Calculated properties

According to r²SCAN, the Ta-terminated rock-salt TaN(111) / C54 TiSi2(001) junction (listed from the bottom up, matched at 7:3 surface cells, strained by up to 0.3%, each crystal's close-packed rows turned from the last one's by 18°, with a the shortest axis and c the longest) (remark: an idealized interface) has an interlayer spacing (between the lower TaN and the upper TiSi2) of 2.25 Å, a distance of closest approach between N atoms of TaN and Si atoms of the TiSi₂ on top of it of 3.52 Å, a distance of closest approach between N atoms of TaN and Ti atoms of the TiSi₂ on top of it of 3.75 Å, a distance of closest approach between Ta atoms of TaN and Si atoms of the TiSi₂ on top of it of 2.48 Å and a distance of closest approach between Ta atoms of TaN and Ti atoms of the TiSi₂ on top of it of 2.67 Å.
According to RPBE ΔSCF on r2SCAN+rVV10 geometries, a surface Al atom (bonded to 6 Ru and 4 Al, and to Al of the adsorbate; 0.1 Å below the adsorbate-free surface's top heavy atom) beside intact adsorbed Al(NMe2)3 on pristine RuAl(110) (coverage 1.00 per nm²) (remark: its lab check passed, but had no case like this; its calibration, in a metal, may not carry over) has a binding energy of the Al 2p3/2 photoemission line (zero at the Fermi level, calibrated using one measured line) of 71.87 eV.
According to HSE06 on r2SCAN geometries, cubic gallium monoarsenide [#216] (in tension along [110], other stresses relaxed) (remark: on a coarse k-mesh that may miss the band edges) has an energy gap E_g at the strain of maximum r2SCAN stress of 0.00 eV.
At the HSE06-D3(BJ)//r2SCAN+rVV10 level, the reaction O-H* + Hf(NMe2)4 → O-Hf(NMe2)3* + HNMe2 (Hf(NMe2)4 = tetrakis(dimethylamido)hafnium) at a full inhibitor layer of bis(dimethylamino)dimethylsilane (bound by SiMe2(NMe2)2 + H* → SiC4H12N* + C2H7N; 2.0 per nm²), less one molecule per cell, on amorphous TiO₂ with 4.1 OH/nm² (1.46 nm² cell) (remark: not checked against measurements; an unconfirmed saddle; one patch of a glass that a learned potential made) shows an apparent barrier (transition state vs. separated reactants) of -1.24 eV, a reaction barrier from the adsorbed state of 0.76 eV and a ΔE‡ shift of the TS level by the inhibitor (inhibited − uninhibited, best site on each) of 1.08 eV.
At the detailed balance with unit sticking on rev-vdW-DF2 level, a SiBr₂Cl₂ surface species on C54-TiSi₂(131) with Si and Ti in the outermost layer (axis lengths a < b < c) (remark: this method missed its lab check on binding energies; some starts fell apart, so it may be short-lived) shows a common logarithm of the desorption rate coefficient k_des in s⁻¹ at 200 °C of 8.0, a common logarithm of the desorption rate coefficient k_des in s⁻¹ at 300 °C of 9.4 and a common logarithm of the desorption rate coefficient k_des in s⁻¹ at 400 °C of 10.4.
At the r2SCAN+rVV10 level, tetrakis(dimethylamido)molybdenum adsorbed on TiN(111) + 1 ML O (next-layer N sites) + 1/3 ML H (on O) (0.93 nm² cell) (remark: not checked against measurements; a lower, reacted state exists) shows a ΔE_ads for the molecularly adsorbed state (negative = stable) of -1.16 eV.
At the HSE06 level, a F interstitial complexed with substitutional N on the O site in low quartz (silicon(IV) oxide) (charge +1, spin 1/2, about C1 symmetry, nucleus: O with 2 Si at 1.58 to 1.64 Å, 2.68 Å from the atom with the most spin) shows a ¹⁷O HFC principal value A_ii (lowest in magnitude) of 1.47 MHz, a ¹⁷O HFC principal value A_ii (second largest in magnitude) of 1.65 MHz, a ¹⁷O principal hyperfine coupling constant (largest in magnitude) of -10.4 MHz and a core spin-polarisation contribution to A_iso(¹⁷O) of 3.05 MHz.
According to PBE0-D3(BJ), the gas-phase reaction W(OMe)6 → WH(OMe)5 + HCHO (remark: not checked against measurements) has a single-step barrier height in enthalpy at 298 K of 229.4 kJ/mol and a molar entropy of activation for one step at 298 K and 1 bar of -2 J/(mol K).
At the a collision-limit estimate on ωB97M(2)//PBE0-D3(BJ) level, the gas-phase reaction YI → Y + I (remark: not checked against measurements) shows an upper bound on log10(k∞/s⁻¹) at 200 °C of -24.9, an upper bound on log10(k∞/s⁻¹) at 300 °C of -18.0 and an upper bound on log10(k∞/s⁻¹) at 400 °C of -13.1.
According to DD-PBE0 on HSE06 geometries, a vacancy of Ga in zinc-blende GaP [F-43m] (charge -2, spin 1/2, about C3v symmetry, nucleus: Ga with 4 P at 2.36 to 2.39 Å, 2.36 Å from the atom with the most spin, mean of 3 alike) (remark: the isotropic part lacks core polarization) has a Fermi contact term for ⁶⁹Ga of -34.2 MHz and a dipolar hyperfine coupling T(⁶⁹Ga) (A∥ = A_iso + 2T) of 2.63 MHz.
At the ωB97M-V//r2SCAN+rVV10 level, Cl adatom on freestanding monolayer MoSe₂ (coverage 0.66 per nm²) (remark: not checked against measurements) shows an adsorbate binding energy E_b (more negative = stronger binding) of -0.64 eV and an adsorption energy with respect to 1/2 Cl₂(g) of 0.61 eV.
At the transition-state theory on r2SCAN+rVV10 level, the reaction Mo(PhEt)2 → C16H19Mo* + H* (by C-H scission; Mo(PhEt)2 = bis(ethylbenzene)molybdenum) at a full inhibitor layer of butanethiol (bound by BuSH → C4H9S* + ½ H2; 5.9 per nm²) on Mo (110), bare (1.54 nm² cell, gas at 10 Pa) (remark: not checked against measurements; a structure isn't fully relaxed; from a constrained structure, not a true saddle; the inhibitors move aside, over an unknown barrier; with estimated vibrations) shows a log10 of the reactive sticking probability at 250 °C of -44.4.
According to ωB97M-V//r2SCAN+rVV10, the ligand transfer F* + AlCl(CH3)2 → CH3* + AlFCl(CH3), which hands CH3 to a top Ga atom (originally bonded to 3 F and 2 O) on fluorinated β-Ga2O3(010), with 11.6 F per nm² (1.37 nm² cell) (remark: not checked against measurements; the surface is metastable, as it has a lower form) has an adsorption energy before reaction (negative if bound) of -2.07 eV, a ΔE_r from isolated reactants to desorbed products of -0.95 eV, a reaction energy from the separated reactants to the adsorbed products, before desorption of -2.76 eV and a reaction energy of the product desorption step of 1.81 eV.
At the binary-encounter-Bethe (BEB) theory on Hartree-Fock orbitals with an ωB97M-V threshold level, gaseous Se(NH2)(NEtMe) (name: amido(ethylmethylamido)selenium) (remark: not checked against measurements) shows a total electron impact ionisation cross-section at 10 eV of 0.405 Å², a total electron impact ionisation cross-section at 12 eV of 1.25 Å², a total electron impact ionisation cross-section at 15 eV of 2.86 Å², a total electron impact ionisation cross-section at 20 eV of 6.41 Å², a total electron impact ionisation cross-section at 30 eV of 11.7 Å² and a total electron impact ionisation cross-section at 50 eV of 16.0 Å².
At the r2SCAN+rVV10 level, monoclinic (P21/c) Hf0.5Zr0.5O2 with Sc on 6.25% of the cation sites, compensating vacancies on 1.56% of the O sites and uncompensated vacancies on 1.56% of the O sites (stress-free, one quasi-random Hf15Zr15Sc2O62 cell) shows an average Z*_Born(Sc) of 3.94 e, an average Z*_Born(Hf) of 5.01 e, an average Z*_Born(Zr) of 5.26 e and an average Z*_Born(O) of -2.61 e.
At the PBEsol + a Boltzmann size-effect model level, tetragonal Sc₃MgRu₂ [#123] (averaged over orientations, single crystal with fully diffuse surfaces) (remark: not checked against measurements; its bulk resistivity comes from a calculation that missed its lab check) shows a 295 K resistivity of a 5 nm-thick film of 25.1 μΩ-cm, a 295 K resistivity of a 10 nm-thick film of 18.8 μΩ-cm, a 295 K resistivity of a 20 nm-thick film of 15.4 μΩ-cm and a 295 K resistivity of a 50 nm-thick film of 13.5 μΩ-cm.